[rev-vdW-DF2] single C-for-Ti substitution 0.2 Å under the mixed Si–Ti termination of Ti5Si3(0001), C shifts off the site during geometry optimization (remark: this method missed its lab check on pure metals): substitution energy (C taken from gaseous CH4 minus 2 H2, Ti returned to solid Ti) = 1.45 eV, segregation energy (from the like site 5.1 Å deep, negative if this site is favored) = -1.79 eV
[hybrid DFT (HSE06)] amorphous indium gallium zinc oxide (In:Ga:Zn = 2:1:3 in atomic ratio) with interstitial oxygen, at a site where it rests at charge 0 as a peroxide ion, with O bonded to Ga at 1.91 Å, In at 2.38 Å, and O bonded to Zn at 2.01 Å, Zn at 2.02 Å, Zn at 2.15 Å, Fermi level at the conduction band minimum, against ½O2 (remark: a learned potential made the glass; not checked against measurements, and a related check on crystals missed; a single hole may be bound too weakly; one site in one model; includes a lasting rearrangement of the glass): formation energy (charge -1) = 0.79 eV
[r2SCAN-D4//ωB97X-D3(BJ)] gaseous Ru(acac)(cod)⁺, triplet, cation of: (acetylacetonato)(1,5-cyclooctadiene)ruthenium: electronic energy of the singlet relative to the triplet = 0.41 eV
[transition-state theory with Eckart tunneling on ωB97M-V//ωB97X-D3(BJ)] the gas-phase reaction MoO2Br2 + Si(NH2)4 → MoO2(NHSi(NH2)3)Br + HBr, second reactant: a molecular model of an amino group; surface modeled: silicon nitride (remark: not checked against measurements; the pair has a much lower bound form, so the molecule may stay on the site instead; another of the model's groups binds in the highest saddle, which may lie too low): log10 of the rate constant in cm³ molecule⁻¹ s⁻¹ (100 °C, high-pressure limit) = -15.1, log10 of the rate constant in cm³ molecule⁻¹ s⁻¹ (200 °C, high-pressure limit) = -15.3, log10 of the rate constant in cm³ molecule⁻¹ s⁻¹ (300 °C, high-pressure limit) = -15.4, log10 of the rate constant in cm³ molecule⁻¹ s⁻¹ (400 °C, high-pressure limit) = -15.4
[rev-vdW-DF2] MoOBr3(ads) → MoBr3(ads) + O(ads) on Si-terminated Mo3Si(110): Mo-O distance in the transition state (breaking bond) = 2.55 Å, magnitude of the transition state's imaginary frequency (rigid slab) = 152 cm-1, net Bader charge on the adsorbate in the transition state = -2.00 e, zero-point correction to the forward barrier = -0.03 eV
[LAK on r2SCAN geometries] amorphous indium gallium zinc oxide with an atomic ratio of In:Ga:Zn = 1:1:4, O atom (bonded to 3 In and 1 Zn at 2.06 to 2.33 Å), non-defective cell, melt-quench realization 2 (remark: such values missed their lab check; a learned potential made the glass): quadrupole coupling C_Q of ¹⁷O = -2.36 MHz
[scalar-relativistic PBE0] Sc + In system (two neutral atoms in free space), collision: head-on, energy: CM frame, electronic state: lowest found (remark: not checked against measurements): distance of closest approach (at 1000 eV) = 0.602 Å, distance of closest approach (at 3000 eV) = 0.413 Å
[RPBE//r2SCAN+rVV10] bare (110) face of molybdenum, reaction HfCpCl3 → C5H4Cl3Hf* + H* (by C-H scission; HfCpCl3 = trichloro(cyclopentadienyl)hafnium), A = 1.12 nm² per cell (remark: not checked against measurements; other bonds change too): reaction energy (from the separated reactants to the adsorbed products, with the surface annealed) = -0.75 eV
[r2SCAN-D4//ωB97X-D3(BJ)] gas-phase EI fragmentation pathway CF2ClBr + e⁻ → CFClBr + F⁺ + 2e⁻: thermochemical threshold energy at 0 K = 22.25 eV
[ωB97M-V//ωB97X-D3(BJ)] gas-phase reaction SnH3(CF3)⁻ → SnH3 + CF3⁻ (remark: not checked against measurements): dissociation energy at 0 K = 1.31 eV
[DFT (r2SCAN)] RuSi in Pm-3m, one B atom captured by the Ru monovacancy, B next to 2 Si and 4 Ru, host Si displaced off the lattice sites, including the vacancy's formation, B taken from B2H6 with release of H2, removed Ru referred to the pure element (remark: not checked against measurements): solution energy (without zero-point energy) = 4.20 eV, solution energy (with zero-point energy) = 3.88 eV
[r2SCAN ΔSCF on r2SCAN+rVV10 geometries] Si(100)-2×1 surface saturated with H–Si–Si–OH dimers, all oriented the same way within a row, F atom (in F4S, which has no bond to the surface; bonded to S; one of 2 alike) of reacted SF6 (split into F4S (with no bond to the surface) and 2 × F (on Si)), coverage 0.85 × 10¹⁴ cm⁻² (remark: not checked against measurements; other products may be lower; less sure, as electrons probably drifted into a level that the hole pulls down): core-level F 1s binding-energy shift (relative to F bonded to S in gaseous SF6) = -2.15 eV, final-state (screening) part of the F 1s shift (relative to F bonded to S in gaseous SF6) = -2.08 eV
[ωB97M-V//ωB97X-D3(BJ)] the gas-phase dissociation CoCp(CO) → Co(CO) + Cp (remark: not checked against measurements; unsure, as CCSD(T) disagrees; spin-contaminated): bond dissociation energy at 0 K = 3.82 eV
[DFT (r2SCAN)] W in Im-3m, free-standing 1.11 nm thick (100) film, 7 atomic layers (remark: the relaxation wasn't fully converged; magnetic here, unlike the bulk, perhaps spuriously): relaxed interlayer spacing (layers 1 and 2 from the top) = 1.402 Å, relaxed interlayer spacing (layers 2 and 3 from the top) = 1.623 Å, relaxed interlayer spacing (layers 3 and 4 from the top) = 1.568 Å
[transition-state theory on r2SCAN+rVV10] bare (0001) face of ruthenium, bis(2,4-dimethylpentadienyl)ruthenium adsorbed on a full inhibitor layer of acetic acid (bound by AcOH → C2H3O2* + ½ H2; 7.6 per nm²), less one molecule per cell,, lateral cell area 1.57 nm², under 10 Pa of gas (remark: not checked against measurements; with estimated vibrations): log10 of the equilibrium fractional coverage by the intact molecule, ignoring reactions (250 °C) = -10.1
[r2SCAN ΔSCF] monoclinic HfO2, Rh_Hf defect, charge -3, atom: O with 2 Hf at 2.01 to 2.10 Å and 1 Rh at 2.10 Å, 2.1 Å from the defect (remark: such values missed their lab check): core-level O 1s binding-energy shift (relative to the same site in the perfect crystal) = -0.92 eV, core-level O 1s binding-energy shift (relative to the mean over O's sites in the perfect crystal) = -1.17 eV, initial-state part of the O 1s shift (relative to the same site in the perfect crystal) = -0.64 eV, final-state (screening) part of the O 1s shift (relative to the same site in the perfect crystal) = -0.28 eV
[hybrid DFT (HSE06)] one N atom replacing one O atom in amorphous In-Zn oxide (In:Zn atomic ratio 1:1), fourfold oxygen site, bonds before substitution 1.97, 1.98 and 2.02 Å to Zn and 2.21 Å to In, εF at the CBM, ½N2 and ½O2 as references (remark: a learned potential made the glass; not checked against measurements, and a related check on crystals missed; one site in one model): formation energy (charge +1) = 5.27 eV, formation energy (charge -1) = 4.13 eV
[DFT (r2SCAN)] TaC in Fm-3m, (110) cleavage, both surfaces Ta–C terminated, initial interplanar distance 1.58 Å at the cleavage plane (remark: r2SCAN probably overstates the clean faces' magnetism): rigid separation energy (at a rigid opening of 1.05 Å) = 4.468 J/m², rigid separation energy (at a rigid opening of 1.4 Å) = 5.636 J/m², rigid separation energy (at a rigid opening of 1.9 Å) = 6.654 J/m², rigid separation energy (at a rigid opening of 2.6 Å) = 7.346 J/m², rigid separation energy (at a rigid opening of 3.6 Å) = 7.711 J/m², rigid separation energy (rigidly separated, far apart) = 7.848 J/m²
[one-shot HSE06 on r2SCAN+rVV10 orbitals and geometries] isolated slab with 5 metal-atom layers built from bulk non-polar Pbcn ZrO2 in the (111) orientation, clean slab, indexed to a 5.0 × 5.6 × 5.2 Å bulk cell (remark: this method missed its lab check; the Pbcn crystal isn't quite a minimum; it may have no barrier to the lower form; only metastable; the k-mesh can miss a band edge): ionisation energy (from the bulk band edge, mean of both faces) = 8.28 eV
[hybrid DFT (HSE06)] V_O with 2 added F near the a-SiO2/a-InGaZnO4 interface, distance from interface 1 into the amorphous SiO2: 5.6 Å (remark: one site in one model; the defect moves or rebonds away from this site; includes a wider rearrangement of the stack; not checked against measurements): binding energy (positive if bound) relative to 2 separate atoms of interstitial F 3.8 Å into the amorphous SiO2 (Fermi level at the VBM of amorphous InGaZnO4) = 1.43 eV
[HSE06+D3(BJ)] S vacancy near the interface between amorphous HfO2 and monolayer MoS2, HfO2 on top, z = 1.5 Å into the ML MoS2 from interface 2, site with 3 Mo nearest neighbours (remark: one site in one model; a broken-symmetry spin state; this method missed its lab check): vertical level above valence band of monolayer MoS2 (charge 0 to -1) = 1.69 eV, relaxation energy after the vertical transition (charge 0 to -1) = 0.24 eV, vertical level above valence band of monolayer MoS2 (charge -1 to 0) = 1.23 eV, relaxation energy after the vertical transition (charge -1 to 0) = 0.22 eV, mass-weighted displacement ΔQ between the charge states (0/-1) = 6.0 amu^½ Å
[ωB97M(2)//PBE0-D3(BJ)] the gas-phase reaction MoI4 + NH3 → MoI3(NH2) + HI (remark: not checked against measurements): reaction enthalpy at 298 K = 69.4 kJ/mol
[LAK on r2SCAN geometries] amorphous Ga2O3, O atom (bonded to 3 Ga; 3.02 Å from the defect) at interstitial H (charge +1; as a hydroxyl; nearest metals Ga at 2.5 Å, Ga at 2.7 Å, Ga at 2.8 Å, Ga at 2.8 Å and Ga at 2.8 Å) (remark: such values missed their lab check; a learned potential made the glass): quadrupole coupling C_Q of ¹⁷O = 5.26 MHz
[r2SCAN-D4//ωB97X-D3(BJ)] gas-phase EI fragmentation pathway HfH2Cl2 + e⁻ → HfH2Cl + Cl⁺ + 2e⁻ (remark: not checked against measurements): thermochemical threshold energy at 0 K = 18.57 eV
[CCSD(T)//ωB97X-D3(BJ)] dissociation of an isolated TaFCl2 molecule into TaCl2 and F⁻ upon capture of a free electron (remark: not checked against measurements; a ground state's spin is unsure): thermochemical threshold energy at 0 K = 3.07 eV
[CCSD(T)//ωB97X-D3(BJ)] the gas-phase dissociative ionization e⁻ + Al(OH) → Al + OH⁺ + 2 e⁻ (remark: not checked against measurements): thermochemical threshold energy at 0 K = 18.55 eV
[RPBE//r2SCAN+rVV10] adatom on Cu(111), reaction CuBr* + PMe3(g) → CuBr(PMe3)* at the added Cu atom (originally bonded to 3 Cu), surface area of 1.37 nm² per cell (remark: not checked against measurements): reaction energy of the ligand's uptake = -0.94 eV
[rev-vdW-DF2] isolated Fe atom on a single MoS2 layer, adsorbed without reacting with the surface (remark: the same calculation in r2SCAN+rVV10 missed its lab check): binding energy against the free atom (positive if bound) = 2.28 eV
[DFT (r2SCAN)] amorphous InGaZnO4 cooled from the melt at 270 K/ps, O atom (bonded to 2 In and 1 Zn; 2.85 Å from the defect) at interstitial H (charge -1; as a hydroxyl; nearest metals Zn at 2.6 Å, Zn at 2.7 Å, Zn at 2.8 Å, In at 2.9 Å and In at 3.3 Å) (remark: such values missed their lab check; a learned potential made the glass; metals trap two of the electrons, and in HSE06 such forms are almost never as stable as charge +1; includes a lasting rearrangement of the glass): quadrupole coupling C_Q of ¹⁷O = 4.25 MHz, field-gradient asymmetry η = 0.28
[PBEsol on HSE06 geometries] hexagonal GaN, Ni_i defect, charge +2, spin 1, about C3v symmetry, nucleus: Ga with 4 N at 1.93 to 2.01 Å, 4.07 Å from the atom with the most spin, mean of 3 alike (remark: the isotropic part lacks core polarization): isotropic ⁶⁹Ga hyperfine coupling a = 34.8 MHz, axial ⁶⁹Ga hyperfine coupling b (A∥ = a + 2b) = 5.38 MHz
[HSE06-D3(BJ)//r2SCAN+rVV10] otherwise clean Si(001)-2×1, with one Sn atom in the nearest like top site that isn't bonded to the site, reaction H* + H* → H2(g) (recombinative desorption) at neighbouring atoms of two dimers in one row (Si-H and Si-H), 2.36 nm² cell (remark: not checked against measurements; a bare dimer is flat rather than buckled in some state; includes a rearrangement after desorption): desorption energy of the gaseous product = -0.28 eV
[DFT (PBEsol)] Rb2SbBr6 in Fm-3m, crystal structure from r2SCAN (remark: without dispersion, so weakly bound layers or chains may lie too far apart): mean Fermi velocity = 2.68 ×10⁵ m/s